NbAu (space group Cmme) was studied in HSE, where its formation energy equals -0.13 eV/atom.
Within PET-OMat-S (machine-learned potential), Nb2AuC (space group P6_3/mmc) is found to have a formation energy of -0.42 eV/atom.
Within mBEEF, ZrMoC2 (space group R3m) is found to have a formation energy of -0.44 eV/atom.
Li3SbSe4 (space group I-42m) was studied in GGA-PBEsol, where its formation energy equals -0.73 eV/atom.
Within PET-OMat-S (machine-learned potential), CsKCd2Cl4Br2 (space group I4/mmm) is found to have a formation energy of -1.52 eV/atom.
Zr2V3Cr (space group R-3m) was studied in GGA-PBEsol, where its formation energy equals 0.00 eV/atom.
Within GGA-PBEsol, Ta2Ru (space group I4/mmm) is found to have a formation energy of -0.27 eV/atom.
MgGeAsP (space group I2_12_12_1) was studied in PBEsol+D3(BJ), where its formation energy equals -0.22 eV/atom.
CdSbP (space group P3m1) was studied in r²SCAN+rVV10, where its formation energy equals 0.10 eV/atom.
Within vdW-DF3-opt1, Sr2Ge4Sb3As (space group Cm) (remark: doubtful: it includes the strain energy of another functional's geometry) is found to have a formation energy of -0.36 eV/atom.
Within r²SCAN+SOC, HfTiGa2Sb2 (space group Imma) is found to have a formation energy of -0.35 eV/atom.
Within PET-MAD-S 1.6 (machine-learned potential), NbCu (space group P6_3/mmc) (remark: doubtful: it relaxed to a cell whose proportions differ from the given one's by over 8%) is found to have a formation energy of 0.62 eV/atom.
Within RPA@r²SCAN, InAl2As3 (space group P3m1) is found to have a formation energy of -0.53 eV/atom.
In6NbSbTe4 (space group C2/m) was studied in OFR2 (remark: doubtful: it includes the strain energy of another functional's geometry), where its formation energy equals -0.03 eV/atom.
Within HSE, Zr3TiN2 (space group Amm2) is found to have a formation energy of -1.33 eV/atom.
BiSbSe2Te (space group Cm) was studied in PET-OMAD-S+D3(BJ) (machine-learned potential), where its formation energy equals -0.28 eV/atom.
Cd4MnSeTe4 (space group R3m) was studied in r²SCAN (remark: not the ground state), where its formation energy equals -0.60 eV/atom.
Within r²SCAN+D3(BJ)-ATM, HfZr2SiO8 (space group P-42m) (remark: doubtful: it includes the strain energy of another functional's geometry) is found to have a formation energy of -3.58 eV/atom.
Within PET-OMAD-S (machine-learned potential), Ta3Nb3Ru2 (space group I4mm) is found to have a formation energy of -0.17 eV/atom.
Experimentally, BaSi2 (Pnma) has a formation enthalpy of -36.6 kcal/mol (298 K). SrSi2-type BaSi2 was studied in GGA-PBEsol, where its formation energy equals -0.43 eV/atom.
TiPH (space group F-43m) was studied in GGA-PBEsol, where its formation energy equals -0.17 eV/atom.
Within r²SCAN, Mg2Cd3ZnS6 (space group P-4m2) is found to have a formation energy of -1.13 eV/atom.
Within r²SCAN, Pt2AgCu3 (space group P4/mmm) is found to have a formation energy of -0.09 eV/atom.
Within r²SCAN+D3(BJ), ZnTiF6 (space group Fm-3m) is found to have a formation energy of -3.26 eV/atom.